Simulation summary

| Crystal | System | Theory | Angle between the newly formed bond and the leaving-group bond [degrees] |
|---|---|---|---|
| second intermediate in the aqueous cleavage of the Si-N bond of Si(NHSiH3)(OH)2-NHSiH3 (a cluster model of silicon nitride) by HF with H3O⁺ | 3 further explicit waters, etchant at 1 mol/L, its parts already together, associative path; at this point: adduct | B3LYP-D4/C-PCM | 176 |